amorphous InGaZnO4 with a low mass density of 5.53 g cm⁻³, Zn atom (bonded to 5 O; 4.00 Å from the defect) at interstitial H (charge -1; as H on metal; nearest metals In at 2.0 Å, In at 2.0 Å, Zn at 2.4 Å, Zn at 2.9 Å and In at 3.1 Å) by r2SCAN meta-GGA (remark: not checked against measurements; a learned potential made the glass; usually not the lowest form at this charge; without the cell's charged background, about 0.2 eV higher per unit of positive charge; with the core hole its sign may differ) → initial-state Zn 1s binding energy relative to the average for zinc in the defect-free film 0.00 eV, change in the atom's initial-state Zn 1s binding energy on introducing the defect 0.00 eV